Computed values

Calculations on Sc on Mg's site next to interstitial H in MgO [Fm-3m] with DFT-HSE06 yield an E_bind for Sc_Mg (q = +1) + Hᵢ (q = +1) → (Sc_Mg-Hᵢ) (q = +2) (positive means attraction) of -0.35 eV and an E_bind for Sc_Mg (q = +1) + Hᵢ (q = -1) → (Sc_Mg-Hᵢ) (q = 0) (positive means attraction) of 1.31 eV. With DFT-r2SCAN, we obtain for the Zn_Al–Ca_Al pair in α-Al₂O₃ [R3̄c] (remark: the host may rearrange around Ca_Al–Zn_Al(+1)) an E_bind for Ca_Al (q = +1) + Zn_Al (q = 0) → (Ca_Al-Zn_Al) (q = +1) (positive means attraction) of 0.43 eV. With DFT-r2SCAN, we obtain for the Fᵢ–La_Hf pair in monoclinic HfO₂ (remark: the host may rearrange around La_Hf–F_i(0); the host may rearrange around F_i(0); F_i can rearrange into a lower defect) an E_bind for La_Hf (q = 0) + Fᵢ (q = 0) → (La_Hf-Fᵢ) (q = 0) (positive means attraction) of 2.03 eV. Calculations on the Li_Ga–Ca_Ga pair in GaN with DFT-r2SCAN (remark: the host may rearrange around Ca_Ga–Li_Ga(0)) yield an E_bind for Ca_Ga (q = 0) + Li_Ga (q = 0) → (Ca_Ga-Li_Ga) (q = 0) (positive means attraction) of 0.98 eV.